r²SCAN on HSE06 geometries run on monoclinic HfO2 (P21/c), F-Nb pair (F_O–Nb_Hf), charge state +1, total spin 1/2, O site with CN = 3 (avg. O–Hf 2.08 Å), point group ≈ C1 finished: spin population summed over all F atoms = 0.04 electrons, spin population summed over all Hf atoms = 0.03 electrons, spin population summed over all Nb atoms = 0.77 electrons, spin population summed over all O atoms = 0.16 electrons
HSE run on hexagonal La2O3, F-N pair (F_O–N_O), spin-1/2 complex with charge -1 and roughly Cs symmetry, on one O site with 6 bonds to La averaging 2.73 Å and another with 4 averaging 2.39 Å (remark: this charge is never the stable one; the defect's images may have set the spin's place) finished: spin population summed over all F atoms = 0.01 electrons, spin population summed over all La atoms = 0.52 electrons, spin population summed over all N atoms = 0.06 electrons, spin population summed over all O atoms = 0.41 electrons
HSE run on HfZrO4 (Pc), F on O's site next to Y on Hf's site, polar orthorhombic phase, Hf and Zr in alternate (001) planes, charge -1, spin 1/2, on the O site with 1 Hf and 2 Zr at a mean 2.11 Å, about C1 symmetry (remark: this charge is never the stable one) finished: spin population summed over all F atoms = 0.01 electrons, spin population summed over all Hf atoms = 0.13 electrons, spin population summed over all O atoms = 0.30 electrons, spin population summed over all Y atoms = 0.00 electrons, spin population summed over all Zr atoms = 0.56 electrons